{"compound": "MnPd2", "space_group": "Pnma", "system": "(013) surface", "method": "PET-MAD, on structures that it relaxed and DFT didn't", "remark": "on (013), with the saddle 1.28 eV below the gas", "activation energy for dissociative chemisorption of CO2(g) (ML potential energies and geometries) [eV]": 0.00}